Simulation summary

| Compound | System | Functional | Remark | Mean Br-Hf ICOHP for added Br bonded to 2 Hf [eV] | Mean ICOBI per Br–Hf bond, added Br with 2 Hf neighbours |
|---|---|---|---|---|---|
| initially adsorbate-free monoclinic HfO₂(1̄11) after uptake of 6.9 HBr per nm² | 1.31 nm² cell | r2SCAN+rVV10 | a rebuilt layer, which a real surface needn't reach; from a provisional projection | -3.12 | 0.52 |